Simulation summary

formula; space group; functional; result
Cs2NaAsS4; C2/m; r2SCAN+rVV10; "b-axis electron effective mass 0.45 m_0; electron eff. mass (2° off the (100) normal) 2.9 m_0; electron mass 2° off the c-axis 5.4 m_0"
C₄H₈N₁₆O₂; P1̄; r2SCAN+rVV10; "me* at 9° from b 5.9 m_0; conduction-band effective mass at 21° from [111] 16 m_0"
paradamite (Zn₂(AsO₄)(OH)); -; r²SCAN; "conduction-band effective mass at 15° from [110] 0.35 m_0; conduction-band effective mass at 16° from [11̄0] 0.36 m_0; conduction-band effective mass at 14° from [101̄] 0.39 m_0"
thulium(III) sulfide (Tm₂S₃); R3̄c; r²SCAN; "electron effective mass in the ab plane 0.84 m_0; effective mass of electrons along the crystallographic c axis 1.7 m_0"
Rb₂Y₂NpO₆; C2/m; r²SCAN; "b-axis electron effective mass 5.9 m_0; effective mass of electrons at an angle of 11° to the crystallographic a axis 10 m_0; electron effective mass at 11° from c* 32 m_0"
C₃₂H₃₄; P1̄; r2SCAN+rVV10; "conduction-band effective mass at 22° from [111] 4.2 m_0; conduction-band effective mass at 22° from [101̄] 8.7 m_0; conduction-band effective mass at 14° from [11̄1] 25 m_0"
K₂NdErTe₄; P2/m; r2SCAN+rVV10; "b-axis electron effective mass 0.40 m_0; effective mass of electrons at an angle of 4° to the crystallographic a axis 0.48 m_0; electron effective mass at 4° from c* 0.80 m_0"
LiTi3O6; Cm; r2SCAN+U; "b-axis electron effective mass 1.6 m_0; electron effective mass at 31° from c* 13 m_0; conduction-band effective mass at 12° from [101̄] 38 m_0"